Q: What does r2SCAN give for the Mo₂MgSi₂ (100) surface (space group P4/mbm) (13.2 Å thick layer)?
A: The average nearest-neighbor distance is 2.490 Å, the slab thickness between the outermost nuclei is 11.80 Å and the minimum distance between any two atoms is 2.408 Å.